Computed values

At the rev-vdW-DF2//r²SCAN+rVV10 level, the reaction I(g) → I(surface) on Al(110) + 2.2 I/nm² (adsorbed on the bare surface) (A = 0.90 nm² per surface cell) (remark: r2SCAN+rVV10 missed its lab check) shows an average reaction energy from zero to this coverage of -2.73 eV.
At the HSE06//r²SCAN+rVV10 level, the reaction O(surface) + Cl2(g) → 2 Cl(surface) + 1/2 O2(g) on initially bare α-quartz SiO2(0001), closed by siloxane bridges, after replacing 0.7 O per nm² by 2 Cl each (1.44 nm² cell) (remark: not checked against measurements) shows an average reaction energy from zero to this coverage of 1.17 eV.
At the RPBE//r²SCAN+rVV10 level, the reaction O(surface) + 2 HCl(g) → 2 Cl(surface) + H2O(g) on bare m-HfO2(001) in a rearranged geometry after 1:2 exchange of oxygen for chlorine at 2.8 O sites/nm² (A = 1.05 nm² per surface cell) (remark: not checked against measurements; a rebuilt layer, which a real surface needn't reach) shows an average reaction energy from zero to this coverage of -1.08 eV and an average ΔE of reaction over the coverage range from 0.9 per nm² to the present coverage of -0.58 eV.
According to (RPA+rSE)@PBEsol//r²SCAN+rVV10, the reaction HCl(g) → HCl(surface, split or whole) on H-passivated Si(111) slab, one H per top Si atom, with 3.5 HCl per square nanometre adsorbed on it (A = 1.15 nm² per surface cell) (remark: r2SCAN+rVV10 missed its lab check on metals; a rebuilt layer, which a real surface needn't reach) has an average reaction energy from zero to this coverage of -0.72 eV.
According to HSE06//r²SCAN+rVV10, the reaction Cl(g) → Cl(surface) on AlN(10-10) surface carrying 8.6 adsorbed chlorine atoms per nm², with no adsorbates beforehand (A = 0.93 nm² per surface cell) (remark: not checked against measurements; a rebuilt layer, which a real surface needn't reach) has an average reaction energy from zero to this coverage of -2.70 eV.
At the r²SCAN+rVV10 level, the reaction O(surface) + 2 HCl(g) → 2 Cl(surface) + H2O(g) on initially bare rutile TiO2(110), after replacing 5.2 O per nm² by 2 Cl each (1.15 nm² cell) (remark: not checked against measurements; a rebuilt layer, which a real surface needn't reach; sensitive to the slab's thickness) shows an average reaction energy from zero to this coverage of -0.64 eV and an average ΔE of reaction over the coverage range from 3.5 per nm² to the present coverage of 0.01 eV.
According to rev-vdW-DF2//r²SCAN+rVV10, the reaction O(g) → O(surface) on Cu(110) + 5.6 O/nm² (adsorbed on the bare surface) (A = 0.72 nm² per surface cell) (remark: r2SCAN+rVV10 missed its lab check; a rebuilt layer, which a real surface needn't reach) has an average reaction energy from zero to this coverage of -5.04 eV.
At the HSE06//r²SCAN+rVV10 level, the reaction H2O(g) → O(surface) + H2(g) on Si0.5Ge0.5(100)-(2×1), with one H on each dimer atom, after adsorbing 0.8 O per nm² (1.23 nm² cell) (remark: r2SCAN+rVV10 missed its lab check on metals; a rebuilt layer, which a real surface needn't reach; one random arrangement of the alloy) shows an average reaction energy from zero to this coverage of -0.80 eV.
According to RPBE//r²SCAN+rVV10, the reaction NH2(surface) + HCl(g) → Cl(surface) + NH3(g) on NH2/NH-terminated a-Si3N4 after NH2 → Cl exchange at 1.7 sites/nm² (rearranged structure) (A = 1.16 nm² per surface cell) (remark: not checked against measurements; its edge-sharing tetrahedra may be unusually reactive; one patch of a glass that a learned potential made) has an average reaction energy from zero to this coverage of -0.50 eV and an average ΔE of reaction over the coverage range from 0.9 per nm² to the present coverage of -0.41 eV.
At the HSE06//r²SCAN+rVV10 level, the reaction O(surface) + F2(g) → 2 F(surface) + 1/2 O2(g) on pre-fluorinated wurtzite ZnO(10-10) (rearranged, F-bearing) that has lost 1.5 O/nm² and gained 2 F in place of each lost atom (A = 1.34 nm² per surface cell) (remark: not checked against measurements; a rebuilt layer, which a real surface needn't reach) shows an average reaction energy from zero to this coverage of -4.58 eV.
At the RPBE//r²SCAN+rVV10 level, the reaction HCl(g) → Cl(surface) + 1/2 H2(g) on initially bare TiN(100), after adsorbing 11.2 Cl per nm² (0.71 nm² cell) (remark: not checked against measurements; a rebuilt layer, which a real surface needn't reach) shows an average reaction energy from zero to this coverage of -0.47 eV.